compound & space group & theory & remark & total magnetic moment per atom [μB/atom] \\
\hline
GeMn$_2$Se$_6$Ta & P$\bar{1}$ & r2SCAN+rVV10 & the magnetic order is undecided & 0.0 \\
N$_3$TaTi & R3c & r2SCAN & - & 0.0 \\
AlCuP$_4$Sn$_2$ & I$\bar{4}$ & r2SCAN+rVV10 & - & 0.0 \\
AsBaNSn$_2$ & Pc & r2SCAN & - & 0.0 \\
B1 rubidium fluoride & - & r2SCAN+rVV10 & - & 0.0 \\
BCoMn & Fmmm & r2SCAN & - & 0.6 \\
As$_8$Be$_7$Mg$_5$ & Pm & r2SCAN+rVV10 & - & 0.0 \\
InScSe$_3$ & Cmc2$_1$ & r2SCAN+rVV10 & - & 0.0 \\